Computed values

Compound & Symmetry & Case & Functional & Remark & Surface energy γ [J m⁻²] \\
\hline
IrTiSi$_{2}$ & Pmc2$_{1}$ & (010) surface plane, 4.7 Å thick film & PET-OMat-S (machine-learned potential) & - & 1.37 \\
GaInN$_{2}$ & P3m1 & (11$\bar{2}$0) surface plane, 8.4 Å thick film & r²SCAN+D4 & doubtful: it includes the strain energy of another functional's geometry & 1.64 \\
Ga$_{2}$InScO$_{6}$ & P$\bar{3}$m1 & (10$\bar{1}$0) surface plane, 8.6 Å thick film & DFT (PBEsol) & - & 1.03 \\
SnGe$_{2}$SeTe$_{2}$ & P3m1 & (11$\bar{2}$0) surface plane, 4.2 Å thick film & DFT (PBEsol) & - & 0.28 \\